| crystal | space group | system | theory | result | experiment |
|---|---|---|---|---|---|
| CuNbAl₂ | P4/mmm, No. 123 | - | PET-OMat-S (machine-learned potential) | C44 91.84 GPa; isotropic Poisson ratio (VRH) 0.240; longitudinal wave speed cL in a polycrystal 6.512 km s⁻¹; transverse wave speed cT in a polycrystalline solid 3.808 km s⁻¹; Debye temperature from elastic constants 509.0 K | - |
| Sn5GeSi3C | Cm | -4.5% biaxial strain in the (001) plane, other dimensions held | GGA-PBEsol | calculated Eg 0.00 eV | - |
| Ga₂SnTe | I-42d, No. 122 | - | HSEsol+SOC | calculated Eg 0.52 eV | - |
| ScAlTa₂O₈ | Cmmm, No. 65 | - | mBEEF | directionally averaged hole effective mass (harmonic mean) 2.066 m₀ | - |
| Ca2Pb3Bi2O2 | P-4m2 | - | HSE12s | wavenumber of the lowest-lying optical phonon at the Brillouin zone centre (negative if imaginary) -109.2 cm⁻¹ | - |
| silver aluminium selenide | R-3m, No. 166 | - | HSE | crystal density 5.227 g/cc; nearest-neighbor distance averaged over all atoms 2.496 Å; a-axis lattice constant 3.745 Å; unit-cell parameter c 22.98 Å; average distance from the Se site to its 4 nearest neighbors 2.532 Å | AgAlSe2 (chalcopyrite, I-42d): density 5.07 g/cm³ (X-ray) |
| MgAgVO4 | I-4 | - | HSE | calculated Eg 3.87 eV | - |
| paratellurite (tellurium dioxide) | - | [100] axis strained uniaxially by +2.4% | r²SCAN | unit-cell parameter c 7.703 Å; crystal density 5.855 g/cc; nearest-neighbor distance averaged over all atoms 1.884 Å; smallest first-neighbour distance of oxygen 1.883 Å; longest O–X distance (X = first-shell neighbor) 2.130 Å; mean ε_trans -1.105 % | unstrained TeO2 (paratellurite, P41212): density 6 g/cm³ (293 K); unstrained TeO2 (paratellurite, tetragonal, P41212): a = 4.81, c = 7.613 Å |